Calculations on SrLaBi (I4/mmm) with PET-MAD-S 1.6 (machine-learned potential) yield a lowest optical phonon at the zone centre (negative if imaginary) of 35.08 cm⁻¹.